Simulation summary

We ran GGA-PBE on PbZrO2Se [P4mm] (+2% biaxial strain in the (100) plane, other dimensions held) (remark: doubtful) and found that its electron band mass is 0.54 m0.
We ran GGA-PBEsol on GeTiO3 [Pm-3m] and found that its GH is 88.71 GPa, its Young's modulus E in the Hill approximation is 231.3 GPa, its elastic constant C11 is 344.1 GPa, its elastic constant C12 is 123.0 GPa and its elastic constant C44 is 76.53 GPa.
When orthorhombic Zn5S2Se2Te [Imm2] is calculated with HSE06@PBE, the calculated E_gap is 1.86 eV.
We ran HSE on tetragonal TaNb2VO10 [P-4] and found that its calculated E_gap is 3.47 eV.
When rhombohedral Cs4BaBr6 [R-3c] is calculated with GGA-PBE, the calculated direct gap Eg,dir is 4.286 eV.
We ran PBE0@PBE on trigonal BeZnO2 [P3m1] (ε_biax = -1.5% in the (0001) plane) and found that its calculated E_gap is 4.61 eV.
When Ba2ZrSnO6 [P4/mmm] (+3% uniaxial strain along [001]) is calculated with PET-MAD-S 1.6 (machine-learned potential), the energy relative to the unstrained structure is 10.04 meV atom⁻¹ and the σ_uniaxial (tensile > 0) is 7.062 GPa.
We ran PBE+D3(BJ) on monoclinic CuInF4 [C2/m] (-2.4% (001) biaxial strain, out-of-plane dimension fixed) and found that its calculated E_gap is 0.00 eV.
We ran GGA-PBE on trigonal Sr2PbMgNb2O9 [P-3m1] (at a pressure of 20 GPa) and found that its volume is 11.8 Å³/atom.
When rhombohedral MgZnGe2O6 [R3] (+2% (0001) biaxial strain, out-of-plane dimension fixed) is calculated with MACE-MPA-0 (machine-learned potential), the energy relative to the unstrained structure is 11.07 meV atom⁻¹ and the average in-plane stress (tensile positive) is 8.318 GPa.
When a sheet of MoReSe4 (+1.5% biaxial strain in its plane) is calculated with PW91, the D(E) averaged from about 0.2 eV below to about 0.2 eV above EF is 0.482 states/eV per atom.
We ran revPBE+D3(BJ) on trigonal SnSi3C2Ge2 [P3m1] and found that its D(E) averaged from about 0.2 eV below to about 0.2 eV above EF is 0.133 states/eV per atom, its GH is 58.85 GPa, its Young's modulus E in the Hill approximation is 145.9 GPa, its elastic constant C11 is 157.8 GPa, its elastic constant C12 is 66.01 GPa and its elastic constant C13 is 31.84 GPa.